Rb2KCu3P2 in R-3m, #166 by PBEsol → hole eff. mass (directional harmonic avg.) 1.100 m₀, arithmetic mean of the Voigt and Reuss shear moduli 9.39 GPa, polycrystalline Young's modulus (Hill) 25.29 GPa, elastic stiffness constant C11 43.48 GPa, elastic stiffness constant C12 12.97 GPa
MgTe in P-3m1 by LDA → hole eff. mass (directional harmonic avg.) 0.358 m₀, arithmetic mean of the Voigt and Reuss shear moduli 9.26 GPa, polycrystalline Young's modulus (Hill) 25.17 GPa, elastic stiffness constant C11 51.12 GPa, elastic stiffness constant C12 32.18 GPa
calcium nitride chloride in R-3m, #166 by GLLB-SC (remark: doubtful) → hole eff. mass (directional harmonic avg.) 3.778 m₀
Ba2Ga2O5 in Imma by mTASK (remark: doubtful) → hole eff. mass (directional harmonic avg.) 1.571 m₀
Tl3NbP2Cl2 in Fmm2, #42 by r2SCAN+rVV10 → hole eff. mass (directional harmonic avg.) 0.611 m₀
Pb2Y2ZnW2O12 in R-3, #148, -0.5% (0001) biaxial strain by PBEsol → hole eff. mass (directional harmonic avg.) 0.960 m₀, E_strain 0.665 meV per atom, average in-plane normal stress (+ tensile, − compressive) -1.472 GPa
Pb2Hf2ZrO8 in C2/m, #12, external pressure of 20 GPa by rSCAN → hole eff. mass (directional harmonic avg.) 0.761 m₀, median optical excitation energy 7.991 eV
ordered Cd0.5Zn0.5Te in Pna21, #33, uniaxial strain ε = -2.4% along [001] by r2SCAN → hole eff. mass (directional harmonic avg.) 0.243 m₀, E_strain 4.295 meV per atom, uniaxial stress (+ tensile, − compressive) -1.722 GPa
Mg5Zn3S8 in Pm by PBEsol → hole eff. mass (directional harmonic avg.) 0.585 m₀
TiSOCl6 in P-1, #2, -3% (001) biaxial strain by rev-vdW-DF2 (remark: doubtful) → hole eff. mass (directional harmonic avg.) 2.379 m₀
MgZn3STe3 in Amm2, #38, uniaxial strain ε = -2% along [100] by BLYP → hole eff. mass (directional harmonic avg.) 0.233 m₀
scheelite-type CaMoO4 in I41/a, +2.25% shear strain between [110] and [001] by PBEsol (remark: doubtful) → hole eff. mass (directional harmonic avg.) 2.090 m₀
In5AlP5Sb in Pmm2, #25, uniaxial strain ε = -1% along [100] by PBEsol (remark: doubtful: the gap is so narrow that the bands may be inverted) → hole eff. mass (directional harmonic avg.) 0.337 m₀
ordered Al0.625Ga0.375N in C222, #21, uniaxial strain ε = -1.5% along [100] by PBEsol (remark: doubtful) → hole eff. mass (directional harmonic avg.) 0.551 m₀
alpha-silver aluminate by r2SCAN (remark: doubtful) → hole eff. mass (directional harmonic avg.) 1.174 m₀
ZnPb4S4Se in P1, #1 by r2SCAN → hole eff. mass (directional harmonic avg.) 0.359 m₀